DFT results

- In4NP2As (Pm), -1% biaxial strain in the (100) plane: PET-OMat-S (machine-learned potential) ΔE vs. the undeformed cell 1.991 meV per atom, avg. in-plane stress (+ = tension) -1.363 GPa
- IrGe (P63mc): SCAN D(E) averaged from about 0.2 eV below to about 0.2 eV above EF 0.527 states/eV per atom, Fermi velocity averaged over the Fermi surface 5.773 10⁵ m/s
- A15 Nb3Si, +2.4% biaxial strain in the (111) plane: DFT (PBEsol) D(E) averaged from about 0.2 eV below to about 0.2 eV above EF 1.291 states/eV per atom, ΔE vs. the undeformed cell 15.26 meV per atom, avg. in-plane stress (+ = tension) 6.118 GPa
- ordered Sn0.125Ge0.75Si0.125 (Amm2): DFT (r2SCAN) V/N 23.9 Å3/atom
- Ga6P2BiSb3 (P3m1): DFT (PBEsol) optical reflectance for 589 nm light 44.91 %, index of refraction n for 589 nm light 4.739, extinction coefficient κ (λ = 589 nm) 1.214, index of refraction n for 193 nm light 0.855, extinction coefficient κ (λ = 193 nm) 2.360
- Ti4AsSb2Bi (P2/m), on the lattice of Sc4AsSb2Bi: DFT (r2SCAN) D(E) averaged from about 0.2 eV below to about 0.2 eV above EF 0.820 states/eV per atom
- V2Ni3 (Cmcm): PET-OMat-S (machine-learned potential) arithmetic mean of the Voigt and Reuss shear moduli 76.30 GPa, Hill Young's modulus EH 202.2 GPa, Poisson's ratio (Hill) 0.325, polycrystalline longitudinal sound velocity 6.105 km/s, isotropic aggregate VS 3.109 km/s, Debye temperature from elastic constants 457.0 K
- BiN2F5 (Immm), +3% biaxial strain in the (100) plane, other dimensions held: evGW0@r2SCAN computed band gap Eg 7.35 eV